Computed values

GGA-PBEsol gives La2FeZnO6 (space group R-3) a net magnetic moment μ of 0.2 Bohr magnetons per atom.

BEEF-vdW gives K3NaN4Br2 (space group Cm) (on the lattice of K3NaN4Cl2) a near-Fermi-level density of states (DOS, window half-width ≈ 0.2 eV) of 0.540 states/eV per atom.

PBEsol+D3 predicts that MgAl2Te4 (space group R-3m) (remark: without LO-TO splitting) has a highest-frequency Γ mode without LO–TO splitting of 407 1/cm.

r²SCAN predicts that Sc2In2AlN5 (space group R-3m) has a ΔHf of -1.1 eV/atom.

GGA-PBEsol predicts that K3LuBr6 (space group R3) has an average volume per atom of 37 Å3/atom.

optB88-vdW+SOC gives Cr2FeAl (space group Pmmm) (-2.4% biaxial strain in the (001) plane) a net magnetic moment μ of 0.0 Bohr magnetons per atom.

B3PW91 gives CuCd2AlS4 (space group I-4) a calculated lowest direct band-gap energy E_dir of 2.487 eV.

SevenNet-0 (machine-learned potential) predicts that InAlN2 (space group Pmc21) (-2.4% biaxial strain in the (010) plane) has a strain energy of 13.98 meV atom⁻¹ and an avg. in-plane stress (+ = tension) of -7.194 GPa.

r²SCAN gives Cd4Co (space group I4/m) (+2.25% biaxial strain in the (001) plane) (remark: doubtful) a near-Fermi-level density of states (DOS, window half-width ≈ 0.2 eV) of 0.381 states/eV per atom, a strain energy of -4.183 meV atom⁻¹ and an avg. in-plane stress (+ = tension) of -1.383 GPa.

MS0 predicts that Pb2SrS3 (space group P-3m1) has a hole effective mass (harmonic mean over directions) of 0.302 m_0.

vdW-DF3-opt1 predicts that CaRhAg (space group Imma) (remark: doubtful: it includes the strain energy of another functional's geometry) has a ΔHf of -0.3 eV/atom.

RPA@PBEsol predicts that TiRhCoNi (space group Pmmm) (remark: doubtful: it includes the strain energy of another functional's geometry) has an excess enthalpy over a mechanical mixture of P4/mmm TiRhCo2 and P4/mmm TiRhNi2 of -37.93 meV atom⁻¹.

HSE12s+SOC predicts that Ca3Cd2P4 (space group C2/m) has an average volume per atom of 22 Å3/atom.

PET-OMAD-S (machine-learned potential) predicts that Hg4ZnSe2Te3 (space group Imm2) (+1.5% shear strain between [001] and [010]) has a min. optical phonon freq. at Γ (imag. as negative) of 10.85 1/cm.

r²SCAN gives TaW4Mo (space group Cmm2) an average volume per atom of 16 Å3/atom.

r2SCAN+SOC predicts that KSrRhF6 (space group P312) has a calculated lowest direct band-gap energy E_dir of 2.559 eV.

DFT-LDA gives Al4ZrTiO10 (space group Amm2) an average electron effective mass of 3.57 m_0.

r2SCANh gives Ga2Al2As3Sb (space group Cmm2) a calculated lowest direct band-gap energy E_dir of 1.256 eV.

HISS gives La4S4TeSe (space group C2/m) a calculated energy band gap of 3.1 eV.

HSE03 gives In2Ga2N3As (space group Pmm2) (+3.6% biaxial strain in the (010) plane) a calculated energy band gap of 0.0 eV.

PBEsol+SOC predicts that L12 CrCo3 (space group Pm-3m) (remark: doubtful: the cells may be in different spin or electronic states, so their differences needn't come from the stated change) has a near-Fermi-level density of states (DOS, window half-width ≈ 0.2 eV) of 1.631 states/eV per atom and a highest spin moment of any atom of 0.001 μB.

r²SCAN predicts that AlHfPd2 (space group P4/mmm) has an in-plane ρ0 × λ (⊥ c) of 6.546 10⁻¹⁶ Ω m² and a c-axis resistivity–mean free path product of 15.09 10⁻¹⁶ Ω m².

HSE06+D3 gives HfS3 (hafnium trisulfide) (space group P21/m) (+3% uniaxial strain along [100], other dimensions held) a min. optical phonon freq. at Γ (imag. as negative) of 62.54 1/cm.

HSE predicts that SbTe5 (space group P2/m) (+1% biaxial strain in the (001) plane) (remark: doubtful: the k-mesh, or the interpolation on it, may be too coarse) has a near-Fermi-level density of states (DOS, window half-width ≈ 0.2 eV) of 0.362 states/eV per atom.

GGA-PBEsol gives CaY2GeO6 (space group R-3) a ΔHf of -2.9 eV/atom.

GGA-PBEsol gives La4GeP (space group P4/mmm) (remark: without LO-TO splitting) a highest-frequency Γ mode without LO–TO splitting of 249 1/cm.

GGA-PBEsol gives Ga2NAs (space group P3m1) (remark: without LO-TO splitting) a highest-frequency Γ mode without LO–TO splitting of 605 1/cm.

GGA-PBEsol predicts that Li2In (space group I4/mmm) has an in-plane ρ0 × λ (⊥ c) of 8.971 10⁻¹⁶ Ω m² and a c-axis resistivity–mean free path product of 35.09 10⁻¹⁶ Ω m².

GGA-PBEsol predicts that Ga4SiO8 (space group C2/m) (+3% biaxial strain in the (001) plane) (remark: without LO-TO splitting) has a highest-frequency Γ mode without LO–TO splitting of 839 1/cm.

GGA-PBEsol predicts that LaPdAuZn (space group R3m) has an average volume per atom of 21 Å3/atom.

PET-MAD-S 1.6 (machine-learned potential) gives Ag2PbTiS2Se2 (space group C2) a min. optical phonon freq. at Γ (imag. as negative) of 29.27 1/cm.

SevenNet-0 (machine-learned potential) predicts that GeSi11C2 (space group R3m) has a min. optical phonon freq. at Γ (imag. as negative) of 52.26 1/cm.